Computed values

## NiHf2GeTe5 (space group P-3m1)
r2SCAN+rVV10 results
magnetic moment: 0.0 μB per atom

## AuPS4 (space group P-1, No. 2)
rev-vdW-DF2 results
calculated volume deformation potential of the minimum direct band gap: -0.73 eV

## AuIrO4 (space group P21/c)
r2SCAN results
mean atomic volume: 11 Å³/atom

## CaSeO4 (space group Pbcn, No. 60)
r2SCAN results
calculated density: 4.05 g/cc
energy relative to competing phases: 189 meV atom⁻¹
E_coh: 4.29 eV atom⁻¹
measured: CaSeO4 (tetragonal, I41/a): density 3.93 g/cm³

## FrRaHgSb (space group F-43m)
r2SCAN results
mean atomic volume: 43 Å³/atom

## SnMg3O (space group Pm-3m, No. 221)
r2SCAN+rVV10 results
calculated density: 4.24 g/cc
energy relative to competing phases: 194 meV atom⁻¹
E_coh: 3.53 eV atom⁻¹
density of states at the Fermi energy: 0.08 per eV per atom

## Ga2Cr6GeCN2 (space group R-3m, No. 166)
r2SCAN results
mean atomic volume: 12 Å³/atom

## TlLiBr4 (space group I-4, No. 82), (100) face
r2SCAN+rVV10 results
E_vac − E_VBM: 7.6 eV

## YRuVO6 (space group P-1)
r2SCAN results
magnetic moment: 0.0 μB per atom

## Be5ZnN4 (space group P3m1, No. 156)
r2SCAN results
calculated bandgap energy: 3.1 eV

## CoMn3P3 (space group Cmc21, No. 36)
r2SCAN+rVV10 results
mean atomic volume: 13 Å³/atom

## AuFeSr2S4 (space group Pmm2, No. 25)
r2SCAN results
maximum atomic magnetic moment μ_max: 3.51 μB
magnetic polarization J: 0.00 T
energy of the lowest non-ferromagnetic order relative to the ferromagnetic state: -271 meV per magnetic atom

## CrFeO3 (space group C2/m, No. 12)
r2SCAN+U results
magnetic moment: 0.0 μB per atom

## MoMgO3 (space group Pnma, No. 62)
r2SCAN+U results
calculated density: 5.22 g/cc
energy relative to competing phases: 84 meV atom⁻¹

## Mg3YAsP2 (space group P21/m, No. 11)
r2SCAN+rVV10 results
ΔH_f: -1.1 eV atom⁻¹

## AlHfVO6 (space group P21/c)
r2SCAN results
mean atomic volume: 10 Å³/atom

## Mn2Cr2Mo (space group I4/mmm, No. 139), (112) face
r2SCAN+rVV10 results
surface energy: 2.7 J/m2

## SmAgUO5 (space group Pbca)
r2SCAN results
calculated density: 8.12 g/cc
energy relative to competing phases: 33 meV atom⁻¹

## PdCu3O4 (space group Cmmm, No. 65)
r2SCAN+U+rVV10 results
B_0: 174 GPa

## WSnHfSe6 (space group P-31m, No. 162)
r2SCAN+rVV10 results
calculated density: 7.09 g/cc
energy relative to competing phases: 183 meV atom⁻¹
E_coh: 4.55 eV atom⁻¹
density of states at the Fermi energy: 0.28 per eV per atom

## InSc3Se4 (space group Pm, No. 6)
r2SCAN+rVV10 results
mean atomic volume: 23 Å³/atom

## RuBi3Sr2O12 (space group P-1, No. 2)
r2SCAN results
spin-spiral energy gain over the lowest collinear state: 0.0 meV per magnetic atom
canting angle from collinear alignment of the spin spiral's closest spins that rotate relative to each other: 0.00 degrees
spin rotation per unit length along the spiral propagation direction: 0 ° per nm

## Sn5Rh5Fe3Ti5 (space group I-4m2, No. 119)
LDA results
ΔH_f: -0.5 eV atom⁻¹

## IrLuRb2O6 (space group Fm-3m, No. 225)
r2SCAN results
B_0: 134 GPa

## Zn3Si5P6 (space group R3, No. 146)
LAK results
B_0: 91 GPa

## Mn2RhCu3 (space group P4/mmm)
r2SCAN results
calculated density: 8.74 g/cc
E_coh: 4.10 eV atom⁻¹
density of states at the Fermi energy: 0.339 per eV per atom

## In2SbTe5 (space group Cm, No. 8)
r2SCAN+rVV10 results
calculated density: 6.08 g/cc
energy relative to competing phases: 33 meV atom⁻¹
E_coh: 2.85 eV atom⁻¹
density of states at the Fermi energy: 0.03 per eV per atom

## TiMg3Se5 (space group P-3m1, No. 164)
r2SCAN+rVV10 results
calculated density: 4.52 g/cc
energy relative to competing phases: 61 meV atom⁻¹
E_coh: 4.01 eV atom⁻¹
density of states at the Fermi energy: 0.10 per eV per atom

## Mo2CrO6 (space group P42/mnm, No. 136)
r2SCAN+U results
ΔH_f: -2.1 eV atom⁻¹

## Hf2MgO5 (space group Pnma, No. 62), without spin polarization
r2SCAN results
calculated density: 7.66 g/cc
E_coh: 7.11 eV atom⁻¹

## Mo3VMgN6 (space group P-6c2, No. 188)
PBEsol results
magnetic moment: 0.1 μB per atom

## FeLaN2 (space group I-42d, No. 122)
r2SCAN results
mean atomic volume: 14 Å³/atom